Simulation summary

compound	system	functional	remark	result
Ge(100)-(2×1) with 0.5 ML OH and 0.5 ML H (one of each on every dimer, OH all on one side of the row)	band of the Hf-N stretch of N bonded to two C and Hf (mixed with the skeletal bend at CH2 bonded to C and N; the 3rd highest in wavenumber of 3 such; one mode per cell) at the reacting site after the step O-H* + Hf(NEtMe)4 → O-Hf(NEtMe)3* + HNEtMe, 1.3 nm² cell	DFT (PBEsol)	not checked against measurements; the product may have lower forms; rough, from few k-points	infrared intensity (per cell, summed over both in-plane directions) 48 km/mol
clean Ru(0001) surface	C atom (in C5H4; bonded to 2 C, and to 3 Ru of the surface) of the adsorbed product of the step C5H5* → C5H4* + H* (earlier: Cp is adsorbed alone), coverage 0.99 per nm²	r2SCAN+rVV10	the product may have lower forms	bond length C-C 1.48 Å; shortest bond length C-Ru (to the surface) 2.11 Å; longest bond length C-Ru (to the surface) 2.37 Å; height above the adsorbate-free surface's top heavy atom 1.7 Å
the gas-phase reaction [Zn(NHMe)2]2 → 2 Zn(NHMe)2	-	ωB97M-V//PBE0-D3(BJ)	not checked against measurements	dissociation enthalpy at 298 K 146.2 kJ/mol; Gibbs energy of reaction at 298 K and 1 bar 89 kJ/mol; Gibbs energy of reaction at 500 K and 1 bar 49 kJ/mol; Gibbs energy of reaction at 700 K and 1 bar 10 kJ/mol
isolated neutral Ge–I atom pair	lowest electronic state found, head-on collision, by centre-of-mass energy	scalar-relativistic r2SCAN	not checked against measurements	distance of closest approach (at 1000 eV) 0.660 Å; distance of closest approach (at 3000 eV) 0.4678 Å